Computed values

crystal, space group, case, functional, remark, result, experiment
rhombohedral ordered Hg0.5Zn0.5S(11-20) surface, R3m, 5.9 Å slab, HSE06@PBE, -, electron affinity 3.98 eV, -
Ge1 Se1, -, 2D slab, HSE06, -, calculated widest gap near the Fermi level 1.634 eV; calculated gap between filled and empty levels 1.634 eV, -
rhombohedral Al1 As1 Ga1 N1(11-20) surface, R3m, 3.5 Å slab, PBE, -, surface energy 0.11 J/m2, -
orthorhombic B3 C1 Cr3 V1(010) surface, Amm2, 7.3 Å slab, PBEsol, doubtful, surface energy 4.05 J/m2, -
rhombohedral P2 Si1 Zn1, R3m, "Ge substitutional on P (next to 1 Si and 3 Zn), 1 out of 14", PBE, -, density of states within about 0.4 eV of the Fermi level 0.253 states/eV per atom, -
AlIn3P2O10, P1, -, SevenNet-l3i5+D3(BJ) (machine-learned potential), doubtful: the cell and its end members may not have kept one structure, energy of mixing from In2PO5 and Al2PO5 in the P-1 structure 11.04 meV/atom, -
monoclinic iron cobalt nickel boride FeCoNi2B4, Pm, "Mn substitutional on Fe, 1 out of 4", PBE, doubtful: it includes the strain energy of another functional's geometry, substitution energy -0.07 eV, -
monoclinic ordered In0.75Al0.25P(010) surface, Cm, 8.3 Å slab, r2SCAN+rVV10, doubtful: it includes the strain energy of another functional's geometry, surface energy 0.88 J/m2, -
K2PdCl6, Fm-3m, -, HSE06@PBE, -, calculated band gap 2.35 eV, -
aragonite-type PbCO3, -, -, MACE-MPA-0 (machine-learned potential), -, formation energy -1.58 eV/atom, "formation enthalpy = -699.2 kJ/mol (cerussite, 298.15 K)"
orthorhombic ordered Si0.5Ge0.5, Fmmm, -, PBEsol, -, volume 16.8 Å³/atom, -
orthorhombic Br1 Cs3 I2, Cmmm, -, PBEsol, -, lattice constant a 6.295 Å; lattice constant b 18.72 Å; lattice constant c 4.431 Å; density 4.657 g/cm³; mean distance to the nearest neighbour 3.779 Å; shortest distance between two atoms 3.723 Å, -